Computed values

r2SCAN+rVV10 gives the reaction O-H* + SiH2(NEt2)2 → O-SiH(NEt2)2* + H2 (SiH2(NEt2)2 = bis(diethylamino)silane) on methyl-terminated amorphous SiO2 with residual OH (2.8 Si-CH3 and 1.4 OH per nm²), a model of SiOCH (1.45 nm² cell) (remark: this method missed its lab check on barriers; one patch of a glass that a learned potential made; the slab may have a lower form) an activation energy from the adsorbed state of 1.56 eV and a ΔE‡ relative to the separated reactants of 0.53 eV.
r2SCAN+rVV10 predicts that the etch step (*Si)GeH2F + H(g) → *Si• + GeH3F(g) (H• breaking the last Ge-Si back bond, from the Ge side) on H-Si(111) surface with each top Si atom singly terminated (1.15 nm² cell) (remark: this method missed its lab check on barriers; no saddle was found; semilocal DFT tends to lower or remove radicals' barriers) has a forward barrier from the starting geometry of the path of 0.00 eV and an overall reaction barrier, taken as the greatest climb from any state to a later one on the energy profile including desorption of 0.25 eV.